r2SCAN meta-GGA predicts that an extra Ru atom in amorphous Si3N4 (charge +1, mean over cells) (remark: not checked against measurements; a learned potential made the glass; the guest binds to a flaw of the glass in some cells; a lower path may be missing) has a migration barrier over 10 Å from the lowest-energy site of 3.78 eV.

r²SCAN+rVV10//rev-vdW-DF2 gives the elementary step MoF2* + H* → MoF* + HF* on Mo(321) (remark: this method puts whole depositions too far uphill) a ΔE_rxn (species adsorbed separately) of 1.70 eV.

r²SCAN with spin–orbit coupling + Boltzmann transport with a constant mean free path predicts that Y5Ni2Bi (I4/mcm) (r2SCAN structure) (remark: the same calculation in r2SCAN missed its lab check) has an initial slope dρ_H/dB of the ordinary Hall resistivity for B ∥ a at 295 K (negative if electron-like) of 3.03 ×10⁻¹⁰ m³/C, a RH (ordinary, B → 0, B ∥ c, T = 295 K, negative if electron-like) of -6.71 ×10⁻¹⁰ m³/C and an orientationally averaged weak-field ordinary Hall coefficient at 295 K of -0.216 ×10⁻¹⁰ m³/C.

ωB97M-V//PBE0-D3(BJ) predicts that the gas-phase reaction SnEt4 → SnEt3 + Et has a bond dissociation enthalpy at 298 K of 271.3 kJ mol⁻¹, a Gibbs free energy of reaction at 298 K and 1 bar of 213 kJ mol⁻¹, a Gibbs free energy of reaction at 500 K and 1 bar of 171 kJ mol⁻¹ and a Gibbs free energy of reaction at 700 K and 1 bar of 130 kJ mol⁻¹.

PBE0-D4//rev-vdW-DF2 predicts that Zn(C10H22N2)Cl2 (solid, SMILES for C10H22N2: CN(C)C1CCCCC1N(C)C) (molecular crystal, space group P21/c, 4 formula units per primitive cell, an ordered model of a disordered crystal) (remark: the same calculation in rev-vdW-DF2 missed its lab check on differences between like compounds) has a vibrationless sublimation energy Δ_subE at 0 K of 128.5 kJ mol⁻¹, a molar enthalpy of sublimation at T = 298 K, taken as the electronic sublimation energy minus 2RT of 123.5 kJ mol⁻¹ and a dispersion component (D4) of the static energy of sublimation of 92.6 kJ mol⁻¹.

r2SCAN meta-GGA predicts that a Ga atom (bonded to 4 O; 3.80 Å from the defect) at interstitial H (charge +1; as a hydroxyl; nearest metals Zn at 2.3 Å, Zn at 2.4 Å, Zn at 2.5 Å, In at 2.5 Å and In at 2.7 Å) in amorphous InGaZnO4 (remark: such values missed their lab check; a learned potential made the glass) has a NQCC C_Q for Ga-71 of 18.1 MHz and an EFG asymmetry parameter η of 0.43.

DD-r²SCAN gives the Sb(N) defect in GaN (in its lowest form at each charge) (remark: the spin is unsure; not checked against measurements) a (2+/+) defect level above the top of the valence band of 0.79 eV, a pressure dependence of the (+2/+1) level above EV, d(ET − EV)/dP of 1 meV/GPa and a d(EC − ET)/dp, +2/+1 level of 37 meV/GPa.

r²SCAN with half a core hole predicts that an O atom (neighbours Ga at 1.82 Å (which has 4 O), Ga at 1.92 Å (5 O), Zn at 1.92 Å (4 O)) in amorphous In-Ga-Zn-O (In:Ga:Zn = 2:1:2) (defect-free, quenched sample 1, 1 eV broadening, energy scale calibrated to ZnO's measured peak) (remark: not checked against measurements; a learned potential made the glass) has an O K-edge XAS peak cross-section (1st of 2 peaks) of 1.16 Mb and a σ_peak (O K-edge, 2nd of 2 peaks) of 1.16 Mb.

PBEsol on HSE06 geometries gives a Si dangling bond (backed by three Si) (charge 0; spin moment 1 μB; 0.7 Å into the Si from the Si/SiO2 interface at the channel's lower face; nearest its centre are Si at 0.0 Å, Si at 2.3 Å and Si at 2.3 Å) in a stack of Al2O3/SiO2 on a (001)-oriented silicon substrate (remark: atoms' shifts narrowly missed their lab check; one small model of the interface) an initial-state shift in the 2p binding energy of one silicon atom caused by the defect centered 0.0 Å away of 0.29 eV, a mean initial-state Si 2p core-electron binding energy shift (ΔCEBE) induced by the defect on 2 atoms lying 2.3 Å from its centre of 0.07 eV, an initial-state shift in the 2p binding energy of one silicon atom caused by the defect centered 2.4 Å away of 0.05 eV, an initial-state shift in the 1s binding energy of one oxygen atom caused by the defect centered 3.4 Å away of 0.00 eV, an initial-state shift in the 2p binding energy of one silicon atom caused by the defect centered 3.4 Å away of 0.04 eV and an initial-state shift in the 2p binding energy of one silicon atom caused by the defect centered 3.5 Å away of 0.04 eV.

PBEsol + Boltzmann transport with a constant mean free path predicts that Na2Li5Sn4 (R-3m) (r2SCAN structure) (remark: the same calculation in r2SCAN missed its lab check; so anisotropic that a polycrystal's value can lie far from the mean) has an apparent charge-carrier density from the modulus of the mean Hall constant at 295 K of 7.69 ×10²² cm⁻³ and a Hall mobility at 295 K divided by the mean free path in nm of 0.221 cm²/Vs.

PBEsol ΔSCF on r²SCAN geometries predicts that the C(N)-Va(B) complex in cubic BN (charge -2, atom: N with 3 B at 1.47 to 1.49 Å, 1.7 Å from the defect) (remark: such values missed their lab check) has a N 1s core-level shift relative to the perfect crystal of -3.53 eV.

r2SCAN meta-GGA predicts that interstitial H near the interface of a-SiO2 on a-InGaZnO4 (interface model 2) (3.5 Å into the amorphous InGaZnO4 from interface 2, bonded to 1 O at charge +1, bonded to 1 Ga + 1 In at charge -1, Fermi level at the VBM of amorphous InGaZnO4, against H2 molecules) (remark: one site in one model; a charge may be bound only by the small cell; not checked against measurements) has a formation energy of the 0 charge state of 2.47 eV.

r²SCAN + Boltzmann transport with a constant mean free path gives Chevrel-phase NaMo6Se8 (r2SCAN structure) (remark: this method missed its lab check) an apparent charge-carrier density from the modulus of the mean Hall constant at 295 K of 0.631 ×10²² cm⁻³ and a Hall mobility at 295 K divided by the mean free path in nm of 2.08 cm²/Vs.

r2SCAN meta-GGA gives an O atom (bonded to 4 Zn; 3.05 Å from the defect) at an O vacancy holding two H (charge 0; as two H on metals; the missing O was bonded to 4 In; nearest metals In at 2.3 Å, In at 2.6 Å, In at 2.6 Å, In at 2.8 Å and Zn at 3.0 Å) in amorphous In-Zn-O with In:Zn = 1:2 (remark: such values missed their lab check; a learned potential made the glass) a C_Q(¹⁷O) of 2.68 MHz and an EFG asymmetry parameter η of 0.46.

PBEsol on HSE06 geometries predicts that the B(Si)-O(i) complex in 4H-SiC (P6_3mc) (4H polytype, charge 0, spin 1/2, on the hexagonal site of Si, about C1 symmetry, nucleus: B with 1 O at 1.38 Å and 2 C at 1.59 Å, part of the defect, 2.59 Å from the atom with the most spin) has an isotropic ¹¹B hyperfine coupling constant of -0.72 MHz, a b(¹¹B) (A∥ = a + 2b) of 2.30 MHz, a nuclear quadrupole coupling constant of ¹¹B of 3.96 MHz and a N↑ − N↓ in the atom's Voronoi cell of 0.024 electrons.

RPBE//rev-vdW-DF2 predicts that SiHOC(CH3)(CHC(CH3)(O))* → SiOC(CH3)(CHC(CH3)(O))* + H* on Ir(111) (remark: not checked against measurements) has a ΔE_rxn (species adsorbed separately) of 0.11 eV.

rev-vdW-DF2 gives the elementary step Rh(C2H5)(CO)2* → Rh(CO)2* + C2H5* on RhAl(110) with mixed Al/Rh termination (remark: this method puts whole depositions too far uphill) a ΔE_rxn (species adsorbed separately) of -0.21 eV.

r²SCAN+rVV10 on r²SCAN geometries gives cleavage along a (111) plane doped with As at Cu sites in Cu (Fm-3m) (4.52 As per nm² or 1 per 4 primitive cells of the plane, neutral cell, cut between atomic planes 2.06 Å apart) (remark: not checked against measurements) a Griffith work of fracture after relaxation (both fracture surfaces together) of 2.81 J m⁻².

B2GP-PLYP-D3(BJ)//ωB97X-D3(BJ) predicts that gaseous ZrCp2 (name: bis(cyclopentadienyl)zirconium) (remark: not checked against measurements) has a vertical ionization potential of 5.27 eV, an adiabatic IP of 5.19 eV, an electron affinity (vertical) of 0.27 eV, an AEA of 0.37 eV and a first VDE of the corresponding monoanion of 0.31 eV.

PBEsol ΔSCF on r²SCAN geometries gives the Ga(Al)-H(i) complex in sapphire (Al2O3) (charge +1, atom: Ga with 6 O at 1.86 to 2.28 Å, part of the defect) (remark: such values missed their lab check, which had only other elements) a Ga 2p binding energy minus that of gallium substituting for aluminum in charge state 0 of 0.68 eV.

harmonic transition-state theory on optB88-vdW//rev-vdW-DF2 predicts that the reaction Ru(EtCp)(dmpd)* → Ru(EtCp)* + dmpd* on Ru(0001) precovered with 10.1 H per nm² (1.59 nm² cell, dmpd: 2,4-dimethylpentadienyl) (remark: the same calculation in rev-vdW-DF2 missed its lab check on clean surfaces' barriers; the search may have missed a lower arrangement of the layer; only an estimate, as no saddle converged; may be too fast, as any rise to the separated fragments isn't counted; further bonds break past the saddle) has a log10 of the forward rate constant in s⁻¹ at 200 °C of 5.6, a log10 of the forward rate constant in s⁻¹ at 300 °C of 6.9 and a log10 of the forward rate constant in s⁻¹ at 400 °C of 7.9.

transition-state theory on PBE0-D3(BJ) predicts that the gas-phase reaction Mo(NMe2)4 + H2O → Mo(NMe2)3(OH) + HNMe2 (remark: not checked against measurements; the barrier from the reactants' complex may be much higher) has a log10 of the pseudo-first-order rate constant in s⁻¹ at 100 Pa of co-reactant and 200 °C of 0.9, a log10 of the pseudo-first-order rate constant in s⁻¹ at 100 Pa of co-reactant and 300 °C of 1.2 and a log10 of the pseudo-first-order rate constant in s⁻¹ at 100 Pa of co-reactant and 400 °C of 1.4.

PBE0-D3(BJ)/SMD//B3LYP-D4 gives hydrolytic Si–N scission mediated by aqueous NH3 in a Si(NH2)3-NH2 cluster representing silicon nitride (3 further explicit waters, etchant at 1 mol/L, associative path) (remark: this method missed its lab check; ωB97M-V's Si-N barriers are far below those from measured etch rates) a Δ‡G at 25 °C (greatest increase from the reactants or any preceding local minimum) of 57.8 kJ mol⁻¹ and a log₁₀(k_TST/s⁻¹) per bond (25 °C, [etchant] = 1 M) of 2.7.

r²SCAN+rVV10//rev-vdW-DF2 predicts that the reaction SiI3N(CH3)2* → N(CH3)2* + SiI3* on Si-terminated C49-TiSi2(021) (axes a < c < b) (remark: not checked against measurements; the surface itself rearranges; an adsorbate has partly split) has a ΔE_rxn (species adsorbed separately) of -1.17 eV.